Computed values

compound  case  theory  remark  O 1s core ionization energy (relative to the vacuum level of the surface with no adsorbate, calibrated using one experimental peak) [eV]  O 1s relative binding energy (substrate line set to zero) [eV]  initial-state component of the O 1s binding energy shift with respect to the substrate line [eV]  final-state relaxation term in BE(O 1s) − BE(substrate O 1s) [eV]
α-cristobalite SiO2(101) with 2.4 OSiMe3 and 2.4 OH per nm²  O atom (in Cl2OS; bonded to S, and to Si of the surface) of reacted SOCl2 (turned into CH3Cl2OS (with CH3 from the slab, on Si)), coverage 0.61 per nm²  r2SCAN ΔSCF on r2SCAN+rVV10 geometries  its lab check passed, but had no case like this; one of several forms of this termination; other products may be lower  536.60  -0.67  0.27  -0.94